[ωB97M(2)//PBE0-D3(BJ)] gas-phase reaction OsCp2 + NH3 → OsCp(NH2) + CpH (remark: not checked against measurements): enthalpy of reaction at 298 K = 319.7 kJ/mol
[CCSD(T)//PBE0-D3(BJ)] gas-phase reaction Al(N(CH3)2)2Br → Al(N(CH3)2)Br + N(CH3)2 (remark: not checked against measurements): enthalpy of reaction at 298 K = 382.3 kJ/mol
[rev-vdW-DF2//PBE0-D3(BJ)] gas-phase reaction MoOBr3 → MoOBr2 + Br (remark: not checked against measurements): enthalpy of reaction at 298 K = 300.4 kJ/mol
[r²SCAN-D4//PBE0-D3(BJ)] gas-phase reaction RuOF3 → RuF3 + O (remark: not checked against measurements): enthalpy of reaction at 298 K = 434.9 kJ/mol
[ωB97M-V//PBE0-D3(BJ)] gas-phase reaction GaH2Ph → GaH + C6H6 (remark: not checked against measurements): enthalpy of reaction at 298 K = 54.7 kJ/mol, Gibbs energy change on reaction at 298 K and 1 bar = 19 kJ/mol, Gibbs energy change on reaction at 500 K and 1 bar = -6 kJ/mol, Gibbs energy change on reaction at 700 K and 1 bar = -29 kJ/mol
[CCSD(T)//PBE0-D3(BJ)] gas-phase reaction MoF3 → MoF2 + F: enthalpy of reaction at 298 K = 521.4 kJ/mol
[CCSD(T)//PBE0-D3(BJ)] the gas-phase reaction WF5 → WF4 + F: enthalpy of reaction at 298 K = 437.4 kJ/mol
[CCSD(T)//ωB97X-D3(BJ)] reaction Ir(acac) + HCl → IrH(acac)Cl in the gas phase, acac: acetylacetonate (remark: the same calculation in ωB97M-V missed its lab check on transition metals' reaction enthalpies): ΔH_rxn at 298 K = -267.3 kJ/mol
[r²SCAN-D4//PBE0-D3(BJ)] the gas-phase reaction BH2I → BH + HI (remark: not checked against measurements; the program warned about an electronic state): enthalpy of reaction at 298 K = 436.8 kJ/mol
[ωB97M(2)//PBE0-D3(BJ)] gas-phase reaction AsMe3 + NH3 → AsMe2(NH2) + CH4 (remark: not checked against measurements): enthalpy of reaction at 298 K = -8.4 kJ/mol
[ωB97M-V//PBE0-D3(BJ)] gas-phase reaction CrO2(OtBu)2 → CrO2(OH)(OtBu) + Me2C=CH2 (remark: not checked against measurements): enthalpy of reaction at 298 K = 80.1 kJ/mol, Gibbs energy change on reaction at 298 K and 1 bar = 22 kJ/mol, Gibbs energy change on reaction at 500 K and 1 bar = -19 kJ/mol, Gibbs energy change on reaction at 700 K and 1 bar = -60 kJ/mol
[PW6B95-D3(BJ)//ωB97X-D3(BJ)] gas-phase oxidative addition Ru(chd)(CO)2 + H2 → RuH2(chd)(CO)2, chd: 1,3-cyclohexadiene (remark: the same calculation in ωB97M-V missed its lab check on transition metals' reaction enthalpies; a species has a lower, rearranged form; the path may end in a higher isomer of the product): ΔH_rxn at 298 K = -37.1 kJ/mol
[r²SCAN-D4//ωB97X-D3(BJ)] the gas-phase reaction Al(CH3CH(CH3)O)(CH3)2 + cyclo[CH2SiH2CH2SiH2] → Al(CH2SiH2CH2SiH2OCH(CH3)2)(CH3)2, second reactant: a molecular model of a carbosilane ring of two Si; surface modeled: a low-k organosilicate (remark: not checked against measurements; the new group bends back onto the metal, which a surface may not allow; the bond is only partly broken in the product): ΔH_rxn at 298 K = -124.2 kJ/mol
[PW6B95-D3(BJ)//ωB97X-D3(BJ)] gas-phase proton-transfer reaction RhH(CO)₄ + HCOOH → Rh(HCOO)(CO)₄ + H₂ (remark: the same calculation in ωB97M-V missed its lab check on transition metals' reaction enthalpies): ΔH_rxn at 298 K = 45.4 kJ/mol
[optB88-vdW//PBE0-D3(BJ)] gas-phase reaction RuF5 → RuF4 + F (remark: not checked against measurements): enthalpy of reaction at 298 K = 328.4 kJ/mol
[RPBE//PBE0-D3(BJ)] the gas-phase reaction SiCl2(CH3)2 → SiCl2CH3 + CH3 (remark: not checked against measurements): enthalpy of reaction at 298 K = 337.8 kJ/mol
[ωB97M-V//ωB97X-D3(BJ)] gas-phase abstraction Ru(CH2CHCHCH2)(PhEt) + OH → Ru(cyclo[C(CHCH3)CHCHCHCHCH])(CH2CHCHCH2) + H2O, PhEt: ethylbenzene (remark: this method missed its lab check on transition metals' reaction enthalpies): ΔH_rxn at 298 K = -112.2 kJ/mol, Gibbs free energy of the products relative to the reactants at 100 °C and 1 bar = -116.6 kJ/mol, Gibbs free energy of the products relative to the reactants at 200 °C and 1 bar = -118.1 kJ/mol, Gibbs free energy of the products relative to the reactants at 300 °C and 1 bar = -119.7 kJ/mol, Gibbs free energy of the products relative to the reactants at 400 °C and 1 bar = -121.3 kJ/mol
[ωB97M(2)//PBE0-D3(BJ)] gas-phase reaction Ga(iPr)3 → GaH(iPr)2 + propene (remark: not checked against measurements): enthalpy of reaction at 298 K = 96.0 kJ/mol
[PW6B95-D3(BJ)//ωB97X-D3(BJ)] the gas-phase insertion SiHCl3 + SiH2 → SiH2ClSiHCl2: ΔH_rxn at 298 K = -222.9 kJ/mol
[PBE0-D3(BJ)//ωB97X-D3(BJ)] homogeneous gas reaction MoO₂Cl₂ + SiH₄ → MoH(O)(SiH₃O)Cl₂ (addition route) (remark: not checked against measurements): ΔH_rxn at 298 K = -35.9 kJ/mol
[r²SCAN-D4//PBE0-D3(BJ)] gas-phase reaction cyclo[C(CH2CH3)CH2CH2CH2CH] → cyclo[C(CH2)CH2CH2CH2CH] + CH3: enthalpy of reaction at 298 K = 272.0 kJ/mol
[r²SCAN-D4//ωB97X-D3(BJ)] the gas-phase ligand exchange SiCl4 + BH3 → SiHCl3 + BH2Cl (remark: not checked against measurements): ΔH_rxn at 298 K = -14.1 kJ/mol
[r²SCAN-D4//PBE0-D3(BJ)] gas-phase reaction Al(N(CH3)2)2(MeCp) → Al(N(CH3)2)2 + MeCp (remark: not checked against measurements): enthalpy of reaction at 298 K = 290.2 kJ/mol
[optB88-vdW//PBE0-D3(BJ)] gas-phase reaction SiI3OC(CH3)(CHC(CH3)(O)) → SiIOC(CH3)(CHC(CH3)(O)) + I2 (remark: not checked against measurements): enthalpy of reaction at 298 K = 160.7 kJ/mol